Compound	Space group	System	Functional	Remark	Result
AsS₃Tl₃	R3m	+0.8% (0001) biaxial strain	GW (G0W0@PBE)	-	calculated bandgap 1.31 eV
Ag₂CsSe₂Tl	P3̄m1	-	hybrid DFT (HSE06)	-	ΔEf -0.57 eV/atom
CdHLiSe	R3̄m	-	DFT-PBEsol	-	mean atomic volume 18.3 Å³/atom
Be₂HgSSe₂	Cmc2₁	-	hybrid DFT (HSE06)	-	calculated bandgap 2.88 eV
InMn₃Pt₄	I4/mmm	-	DFT-PBEsol	not the ground state	total magnetic moment per atom 1.59 Bohr magnetons per atom
ErCuGe	P63/mmc	-	DFT (r2SCAN)	-	density of states N(E) averaged over approximately EF ± 0.2 eV 1.918 states/eV per atom; spin polarisation of the electronic states near the Fermi level -91.62 %; highest spin moment of any atom 2.809 μ_B
hexagonal NiO₃Sr	P6₃/mmc	pressure: 9 GPa	GW (G0W0@HSE06)	-	R(589 nm) 17.21 %; RI at 589 nm 2.418; optical extinction coefficient at a wavelength of 589 nm 0.000; RI at 193 nm 1.316; optical extinction coefficient at a wavelength of 193 nm 1.513
MoSi₄Ta₂Ti	Pmm2	uniaxial strain ∥ [010]: +0.5%	r2SCAN+SOC	-	mean atomic volume 15.3 Å³/atom
zinc-blende CSi	-	+1% (111) biaxial strain	MEAM (force field)	-	energy relative to the unstrained structure 2.900 meV/atom; mean biaxial stress (tension positive) 4.438 GPa
CoMoRu₆	Cmm2	uniaxial strain ∥ [010]: +1.6%	DFT (LDA)	-	calculated bandgap 0.00 eV
CoCu₅Pd₃	Imm2	pressure: 5 GPa	CHGNet 0.3.0 (machine-learned potential)	-	mean atomic volume 12.6 Å³/atom
BiInO₄	Cmcm	-	PET-OMat-S (machine-learned potential)	doubtful: the cell is unstable against strain in DFT	bulk elastic modulus 59 GPa
Cd₃STe₂	Imm2	-	SOGGA	-	mh* (harmonic average over directions) 0.156 m0
B₄Nb₃	Immm	strained +4.5% in shear between [010] and [100]	DFT (r2SCAN)	-	average distance from each atom to its closest neighbor 2.058 Å; shortest B–X distance (X in the first shell) 1.811 Å; maximum distance from B to its first-shell neighbors 1.840 Å
SrSnO3	R-3	-	DFT-PBEsol	-	polycrystalline shear modulus in the Voigt-Reuss-Hill approximation 47.04 GPa; Young's modulus (Voigt–Reuss–Hill average) 124.6 GPa; elastic tensor component C11 212.6 GPa; elastic tensor component C12 115.7 GPa; elastic tensor component C13 71.02 GPa
CrHf₄N₄V	Cm	-	DFT (r2SCAN)	-	avg. NN distance at the Cr site (3 neighbors) 2.007 Å
Ag2HfSO6	Fm-3m	at 10 GPa	hybrid DFT (HSE06)	-	average electron effective mass 0.36 m0
As₃GaIn₂	C2/m	-	DFT (LDA)	-	calculated bandgap 0.00 eV
ordered Ag₂GeS₂Te₀.₅Se₀.₅	Cm	-	DFT-PBEsol	-	calculated bandgap 0.30 eV
AgAu₅Co	R3m	without spin polarization	DFT-PBEsol	-	a-axis lattice constant 2.841 Å; c lattice constant 48.19 Å; crystal density 17.03 g/cm3; average distance from each atom to its closest neighbor 2.746 Å
CuNiPt₆	I4/mmm	-	DFT-PBEsol	-	mean atomic volume 14.0 Å³/atom
Br₆Ca₆O₂S	P3̄1m	at the lattice parameters of Ca₆SO₂Cl₆	HSE06+D3(BJ)	-	calculated smallest direct gap 4.652 eV; mh* (harmonic average over directions) 0.618 m0; polycrystalline shear modulus in the Voigt-Reuss-Hill approximation 27.54 GPa; Young's modulus (Voigt–Reuss–Hill average) 71.47 GPa; elastic tensor component C11 96.30 GPa; elastic tensor component C12 40.60 GPa
CsCu₂P	I4₁/amd	pressure: 0.5 GPa	WC	-	average electron effective mass 0.37 m0
alpha-Ga₄GeO₈	C2/m	+3% [010] uniaxial strain, lateral dimensions fixed	DFT (r2SCAN)	-	calculated smallest direct gap 2.641 eV
Pb₂SSe₂Zn	I4mm	-	DFT-PBEsol	-	calculated bandgap 0.00 eV
MgSO	Imm2	-	AM05	-	calculated smallest direct gap 1.704 eV
Au₅InPd₆	P2/m	-	DFT-PBEsol	-	ΔEf -0.22 eV/atom
CdMgO₆Zn₄	P3	-	vdW-DF-C09	doubtful: it includes the strain energy of another functional's geometry	ΔEf -1.76 eV/atom
Ge₁₁Si₂Sn	R3m	-	MACE-MPA-0 (machine-learned potential)	without LO-TO splitting	highest optical phonon frequency at Γ 328 cm⁻¹
Mn₄Ni	I4/m	-	DFT-PBEsol	-	mean atomic volume 10.3 Å³/atom
C₄H₅IN₂O	P1̄	-3% (010) biaxial strain	N12	-	mh* (harmonic average over directions) 3.009 m0
ZrHfMoN3	I4mm	-	DFT (r2SCAN)	-	crystal density 9.960 g/cm3; average distance from each atom to its closest neighbor 2.181 Å; a-axis lattice constant 3.159 Å; c lattice constant 13.62 Å; avg. NN distance at the Hf site (6 neighbors) 2.213 Å